PET-MAD-S 1.6 (machine-learned potential) run on Mo3Hf2C5 [R-3m, no. 166] finished: lowest zone-center optical phonon frequency (negative if imaginary) = 82.03 1/cm
PBE+D4 run on HgAs2O6 [P-31m, no. 162], +2.25% biaxial strain in the (0001) plane finished: lowest zone-center optical phonon frequency (negative if imaginary) = 94.22 1/cm
PBEsol run on GaBP2 [P3m1, no. 156] finished: lowest zone-center optical phonon frequency (negative if imaginary) = 115.5 1/cm
PET-OMAD-S (machine-learned potential) run on CuCo2AlO4 [C2/m] finished: lowest zone-center optical phonon frequency (negative if imaginary) = 102.1 1/cm
PBE run on TaAlPb2O6 [Fm-3m, no. 225], on the lattice of Ba2AlTaO6 finished: lowest zone-center optical phonon frequency (negative if imaginary) = -50.39 1/cm
r2SCAN run on Ga4P2AsSb [R3m, no. 160] finished: lowest zone-center optical phonon frequency (negative if imaginary) = 43.80 1/cm
SevenNet-l3i5 (machine-learned potential) run on VGaY2O7 [Cm, no. 8] finished: lowest zone-center optical phonon frequency (negative if imaginary) = 105.3 1/cm
PBE run on LuAuSn [F-43m], at 3 GPa finished: lowest zone-center optical phonon frequency (negative if imaginary) = 132.8 1/cm
LDA run on ZnMg3O4 [Pm-3m, no. 221], at 20 GPa finished: lowest zone-center optical phonon frequency (negative if imaginary) = 200.7 1/cm, average ε∞ = 3.563
PBEsol run on Si2CGe [P-4m2, no. 115] finished: lowest zone-center optical phonon frequency (negative if imaginary) = 137.7 1/cm
PBE+D3(BJ) run on Al4Te2SeS [P3m1], at 4 GPa finished: lowest zone-center optical phonon frequency (negative if imaginary) = 37.60 1/cm
PBE run on Ag5PS4Cl2 [Amm2, no. 38], +0.8% biaxial strain in the (010) plane finished: lowest zone-center optical phonon frequency (negative if imaginary) = 17.84 1/cm, average ε∞ = 6.202, mean long-wavelength refractive index = 2.490
WC run on PdAg2O2 [Immm, no. 71], at 2 GPa finished: lowest zone-center optical phonon frequency (negative if imaginary) = 32.76 1/cm
PET-OMat-S (machine-learned potential) run on GeSi4C [Imm2, no. 44] finished: lowest zone-center optical phonon frequency (negative if imaginary) = 119.2 1/cm
MACE-MPA-0 (machine-learned potential) run on Cu2Co3Ru [Pmmm, no. 47] finished: lowest zone-center optical phonon frequency (negative if imaginary) = 78.35 1/cm
PBE run on Ga2CS [R3m, no. 160], +2% uniaxial strain along [0001], other dimensions held finished: lowest zone-center optical phonon frequency (negative if imaginary) = 100.5 1/cm
r2SCAN run on LiCuIBr [P3m1] finished: lowest zone-center optical phonon frequency (negative if imaginary) = 39.92 1/cm, average ε∞ = 3.954
MACE-MPA-0 (machine-learned potential) run on Pb2InLiO6 [Pmm2, no. 25] finished: lowest zone-center optical phonon frequency (negative if imaginary) = -62.54 1/cm
GFN1-xTB (tight binding) run on AlIn4P5 [R3m, no. 160] finished: lowest zone-center optical phonon frequency (negative if imaginary) = 34.85 1/cm
Tersoff (force field) run on SiGe3 [P-4m2, no. 115] finished: lowest zone-center optical phonon frequency (negative if imaginary) = 169.1 1/cm
r2SCAN run on hcp Ni finished: lowest zone-center optical phonon frequency (negative if imaginary) = 110.6 1/cm
PBE+D3(BJ) run on PtS2 [P-3m1] finished: lowest zone-center optical phonon frequency (negative if imaginary) = 294.7 1/cm
PET-OMat-S (machine-learned potential) run on InY3C [Pm-3m, no. 221], +2.4% biaxial strain in the (110) plane finished: lowest zone-center optical phonon frequency (negative if imaginary) = 82.78 1/cm
WC run on NiRu [P4/mmm] finished: lowest zone-center optical phonon frequency (negative if imaginary) = 183.1 1/cm
LDA run on β-GaS [P63/mmc], -2.25% biaxial strain in the (0001) plane, other dimensions held finished: lowest zone-center optical phonon frequency (negative if imaginary) = 18.98 1/cm
MACE-MPA-0 (machine-learned potential) run on BaSrAs4O12 [P2/m] finished: lowest zone-center optical phonon frequency (negative if imaginary) = 66.65 1/cm
rev-vdW-DF2 run on SnSe [P4/nmm, no. 129] (remark: doubtful) finished: lowest zone-center optical phonon frequency (negative if imaginary) = 51.39 1/cm
GFN1-xTB (tight binding) run on SiC7 [P-43m, no. 215], +0.8% biaxial strain in the (001) plane finished: lowest zone-center optical phonon frequency (negative if imaginary) = 493.1 1/cm
RPBE run on hexagonal close-packed Pd finished: lowest zone-center optical phonon frequency (negative if imaginary) = 67.98 1/cm
LDA run on Ge2Si [Imm2, no. 44], at 2 GPa finished: lowest zone-center optical phonon frequency (negative if imaginary) = 87.77 1/cm
PBE run on zinc-blende CdTe, +1.6% uniaxial strain along [001] finished: lowest zone-center optical phonon frequency (negative if imaginary) = 129.9 1/cm
LDA run on BaSrZrTiO6 [Pmm2] finished: lowest zone-center optical phonon frequency (negative if imaginary) = 58.99 1/cm, average ε∞ = 5.241, mean long-wavelength refractive index = 2.289